Computed values

Calculations on neutral Ni on the Ti site (NiTi) in Ni4Ti3HfSi4 (P-43m, no. 215) (24 atoms/cell) with WC (remark: doubtful: the moment doesn't fit the electron count, so bands are partly filled on this k-mesh) yield a total magnetic moment per cell of 3.597 Bohr magnetons and a max. atomic spin moment m_s of 1.025 Bohr magnetons. With PBEsol, we obtain for a neutral Au vacancy (VAu) in SnAu2Cs2S4 (Fddd, no. 70) (36 atoms/cell) (remark: doubtful: it relaxed to a cell whose proportions differ from the given one's by over 8%) a total magnetic moment per cell of 0.982 Bohr magnetons and a max. atomic spin moment m_s of 0.154 Bohr magnetons. With HSE06, we obtain for In-site Ga (GaIn) in MnInCu2Se4 (I-42m, no. 121) (1 in every 4 substituted) a total magnetic moment per cell of 16 Bohr magnetons and a max. atomic spin moment m_s of 4.274 Bohr magnetons. Calculations on a neutral O vacancy (VO) (4-fold site) in cesium diuranate (C2/m, no. 12) (33 atoms/cell) with PBEsol yield a total magnetic moment per cell of 2 Bohr magnetons. With SCAN+rVV10, we obtain for Na-site Sr (SrNa) (site 3 of 3) in NpNa5O6 (C2/m, no. 12) (1 in every 15 substituted) a total magnetic moment per cell of 1 Bohr magnetons and a max. atomic spin moment m_s of 0.339 Bohr magnetons. Calculations on a neutral P vacancy (VP) in Al3PAs2 (C2, no. 5) (48 atoms/cell) with r2SCAN yield a total magnetic moment per cell of 1 Bohr magnetons and a max. atomic spin moment m_s of 0.072 Bohr magnetons. Calculations on Gd-site Ti (TiGd) in M-type gadolinium tantalate (C2/c, no. 15) (1 in every 4 substituted) with r2SCAN yield a total magnetic moment per cell of 22 Bohr magnetons and a max. atomic spin moment m_s of 6.750 Bohr magnetons. Calculations on Po-site As (AsPo) (6-fold site) in RaPo3 (P4/mbm, no. 127) (1 in every 24 substituted) with PBEsol (remark: doubtful) yield a total magnetic moment per cell of 0.244 Bohr magnetons and a max. atomic spin moment m_s of 0.051 Bohr magnetons. Calculations on Ni-site Si (SiNi) in NiBaO2 (Cmcm, no. 63) (1 in every 8 substituted) with PBEsol yield a total magnetic moment per cell of 2 Bohr magnetons and a max. atomic spin moment m_s of 0.795 Bohr magnetons. With PBEsol+U, we obtain for Si-site B (BSi) in thortveitite-type yttrium disilicate (1 in every 6 substituted) a total magnetic moment per cell of 1 Bohr magnetons and a max. atomic spin moment m_s of 0.529 Bohr magnetons. With PBEsol, we obtain for Ni-site Pb (PbNi) in β-MnNi (1 in every 16 substituted) (remark: doubtful) a total magnetic moment per cell of 66.41 Bohr magnetons. With r2SCAN+rVV10, we obtain for Sc-site Ru (RuSc) in wolframite-type scandium tantalate (1 in every 4 substituted) a total magnetic moment per cell of 1 Bohr magnetons and a max. atomic spin moment m_s of 0.705 Bohr magnetons. Calculations on S-site As (AsS) in Zn5SSe3Te (R3m, no. 160) (1 in every 4 substituted) with r2SCAN+D4 (remark: doubtful) yield a total magnetic moment per cell of 0.482 Bohr magnetons and a max. atomic spin moment m_s of 0.057 Bohr magnetons. With r2SCAN, we obtain for a neutral In vacancy (site 1 of 2) in BaIn2Te4 (P4/nbm) (28-atom cell) a total magnetic moment per cell of 1 Bohr magnetons and a max. atomic spin moment m_s of 0.204 Bohr magnetons. With M06-SX, we obtain for Se-site Bi (BiSe) (site 3 of 3) in MoW3Se3Te5 (Cm, no. 8) (1 in every 6 substituted) (remark: doubtful: a missing or small moment may come from starting with too little spin, or none) a total magnetic moment per cell of 0.000 Bohr magnetons and a max. atomic spin moment m_s of 0.000 Bohr magnetons. Calculations on a neutral N vacancy (VN) (site 4 of 6) in AlGa2N3 (Pm, no. 6) (48 atoms/cell) with PBEsol (remark: doubtful: the moment doesn't fit the electron count, so bands are partly filled on this k-mesh) yield a total magnetic moment per cell of 0.703 Bohr magnetons and a max. atomic spin moment m_s of 0.059 Bohr magnetons. With r2SCAN, we obtain for Sb-site Pd (PdSb) (site 2 of 3) in SbTe (P-3m1, no. 164) (1 in every 24 substituted) (remark: doubtful: the moment doesn't fit the electron count, so bands are partly filled on this k-mesh) a total magnetic moment per cell of 1.222 Bohr magnetons and a max. atomic spin moment m_s of 0.456 Bohr magnetons. With r2SCAN, we obtain for Au substituting for Pb in RbPbAs (P63mc) (1 in 8) (remark: doubtful: the moment doesn't fit the electron count, so bands are partly filled on this k-mesh) a total magnetic moment per cell of 0.556 Bohr magnetons and a max. atomic spin moment m_s of 0.085 Bohr magnetons. With PBEsol, we obtain for Ga-site Au (AuGa) in chalcopyrite silver gallium selenide (1 in every 8 substituted) (remark: doubtful) a total magnetic moment per cell of 0.348 Bohr magnetons and a max. atomic spin moment m_s of 0.033 Bohr magnetons. Calculations on Co substituting for Mo in scheelite-type BaMoO4 (I41/a) (1 in 4) with r2SCAN yield a total magnetic moment per cell of 3 Bohr magnetons and a max. atomic spin moment m_s of 1.688 Bohr magnetons. With r2SCAN+D3(BJ)-ATM, we obtain for a neutral Mg vacancy (VMg) (site 1 of 2) in Zn4Mg2S5Se (Cm, no. 8) (36 atoms/cell) (remark: doubtful: the moment doesn't fit the electron count, so bands are partly filled on this k-mesh) a total magnetic moment per cell of 1.061 Bohr magnetons and a max. atomic spin moment m_s of 0.193 Bohr magnetons. Calculations on Lu substituting for Ca in CaV2O5 (P21/m) (1 in 4) with PBEsol (remark: doubtful: it relaxed to a cell whose proportions differ from the given one's by over 8%) yield a total magnetic moment per cell of 0.003 Bohr magnetons and a max. atomic spin moment m_s of 0.880 Bohr magnetons. Calculations on S-site As (AsS) (8-fold site) in NpS2 (P4/nmm, no. 129) (1 in every 16 substituted) with HISS yield a total magnetic moment per cell of 31 Bohr magnetons and a max. atomic spin moment m_s of 3.586 Bohr magnetons. With HSE06, we obtain for Ru-site Ti (TiRu) in B20 ruthenium monosilicide (1 in every 16 substituted) (remark: doubtful) a total magnetic moment per cell of 0.250 Bohr magnetons and a max. atomic spin moment m_s of 0.480 Bohr magnetons. With r2SCAN+D3(BJ)-ATM, we obtain for Cd-site Au (AuCd) in HgCd2S2Te (I-4m2, no. 119) (1 in every 10 substituted) a total magnetic moment per cell of 0.996 Bohr magnetons and a max. atomic spin moment m_s of 0.188 Bohr magnetons. Calculations on Cl-site Te (TeCl) (site 2 of 2) in ZrCs2I3Cl3 (Fmm2, no. 42) (16.7% Te doping) with LDA (remark: doubtful: the moment doesn't fit the electron count, so bands are partly filled on this k-mesh) yield a total magnetic moment per cell of 0.689 Bohr magnetons and a max. atomic spin moment m_s of 0.218 Bohr magnetons. With r2SCAN, we obtain for a neutral Ca vacancy (VCa) in Ti2MgCaO6 (R3, no. 146) (40 atoms/cell) a total magnetic moment per cell of 2 Bohr magnetons and a max. atomic spin moment m_s of 0.446 Bohr magnetons. Calculations on Nb-site La (LaNb) in fergusonite yttrium niobate (C2/c, no. 15) (1 in every 4 substituted) with r2SCAN yield a total magnetic moment per cell of 2 Bohr magnetons and a max. atomic spin moment m_s of 0.470 Bohr magnetons. Calculations on a neutral Pd-on-La antisite in La2PdZnO6 (R-3) (30-atom cell) with PBEsol yield a total magnetic moment per cell of 1 Bohr magnetons and a max. atomic spin moment m_s of 0.472 Bohr magnetons. Calculations on O-site N (NO) (site 1 of 7) in lithium chromium pyrophosphate (P2_1, no. 4) (1 in every 28 substituted) with SOGGA yield a total magnetic moment per cell of 11 Bohr magnetons and a max. atomic spin moment m_s of 2.778 Bohr magnetons. Calculations on Al-site Sn (SnAl) in Al2ScN3 (I-4m2, no. 119) (1 in every 10 substituted) with PBEsol (remark: doubtful) yield a total magnetic moment per cell of 0.220 Bohr magnetons and a max. atomic spin moment m_s of 0.011 Bohr magnetons. With SOGGA, we obtain for a neutral Ga vacancy (VGa) (site 3 of 4) in Al2Ga4BP7 (R3m, no. 160) (56 atoms/cell) (remark: doubtful) a total magnetic moment per cell of 1.083 Bohr magnetons.